Calculated properties

NbPb₂ScO₆ (space group Pmm2), -3% (010) biaxial strain, out-of-plane dimension fixed
functional: mBJ
remark: doubtful
CBM effective mass: 1.05 mₑ